First-principles data

Ba2Zr6O13 (space group C2/m), neutral O vacancy (site 1 of 7), 42-atom cell, from the pure elements by SevenNet-0 (machine-learned potential) (remark: doubtful: it relaxed to a cell whose proportions differ from the given one's by over 8%) → formation energy E_f 5.69 eV
GaAl4As2Sb3 (space group Cm), (010) surface, 8.4 Å film by HSE06 → CBM depth below vacuum 3.94 eV
Cr2B (space group I4/mcm), F substituting for B, 1 in 8 by r2SCAN (remark: doubtful) → substitution energy E_sub 3.52 eV
RbCrS2O8 (space group P-3), H at the O position (4-fold site), 1-in-24 replacement by EV93 → net spin magnetisation per cell 10 Bohr magnetons, maximum spin magnetic moment on a single atom 3.128 Bohr magnetons
W3Mo5 (space group P4mm), neutral W antisite on the Mo site (site 1 of 4), W-rich limit, 32-atom supercell by HSE06 (remark: doubtful: it includes the strain energy of another functional's geometry) → formation energy E_f 0.00 eV
indium phosphide (InP) by evGW@r²SCAN (remark: doubtful: differences from other cells or methods may come from unequal k-meshes, smearings or other settings) → calculated max. energy gap near EF 1.179 eV, calculated energy gap between occupied and unoccupied states 1.179 eV [measured: band gap 1.3 eV (300 K)]
Ge9Si5 (space group Imm2), P at the Ge position (site 1 of 9), 1-in-18 replacement by HSE06 → calculated max. energy gap near EF 0.638 eV, calculated energy gap between occupied and unoccupied states 0.000 eV
(010) W3Ag surface (space group Immm), 6.6 Å thick layer by r2SCAN → surface energy γ 2.71 J/m2
FePdNi4 (space group C2/m), (110) surface, 6.4 Å film by PBEsol → magnetic moment per atom 1.00 μB per atom
(11-20) Y2NiAs2 surface (space group P6_3/mmc), 4.0 Å thick layer by HSE03 (remark: doubtful: it includes the strain energy of another functional's geometry) → surface energy γ 1.22 J/m2
NbIr3 (space group Pm-3m), Bi substituting for Ir, 1 in 24 by HSE06 → substitution energy E_sub 3.53 eV
Zr2Ge, (100) film, about 10 Å thick by LDA → work function Φ 3.87 eV